compound, space group, system, method, frequency at which the normalised accumulated lattice thermal conductivity for 100 nm crystallites reaches 50% [cm-1], frequency at which the normalised accumulated lattice thermal conductivity for 100 nm crystallites reaches 90% [cm-1]
Ba2MgC6O6N6, R-3, at 600 K, DFT (r2SCAN), 74, 183
Ca2Pt3O8, R-3m, at 300 K, DFT (r2SCAN), 92, 221
FeIn2TeO8, Cmmm, at 600 K, r²SCAN+U, 103, 274
CaMn(BO3)2, R-3, at 300 K, r²SCAN+U, 126, 284
Ga2O3, P63/mmc, at 300 K, DFT (r2SCAN), 136, 298
Sr5Ag2O8, I4/mmm, at 600 K, DFT (r2SCAN), 73, 429
Ba2MgIrO6, Fm-3m, at 300 K, DFT (r2SCAN), 81, 205
double perovskite Nd2CoMnO6, -, at 300 K, r²SCAN+U, 71, 242
Ir5Sn7, I4mm, at 600 K, DFT (r2SCAN), 45, 107
Ga2CrVO6, R3, at 600 K, r²SCAN+U, 105, 304
ZnAlCr4S8, F-43m, at 600 K, DFT (r2SCAN), 75, 196
Li3LaBi2, P-3m1, at 600 K, DFT (r2SCAN), 43, 76
RbNa5Be8O11, P-1, at 300 K, DFT (r2SCAN), 242, 606
Ba4MgSi2N6, Fddd, at 300 K, DFT (r2SCAN), 131, 368
Y2ZnS4, Fd-3m, at 300 K, DFT (r2SCAN), 59, 140
Sr2Ca2P2O, I4/mmm, at 300 K, DFT (r2SCAN), 81, 303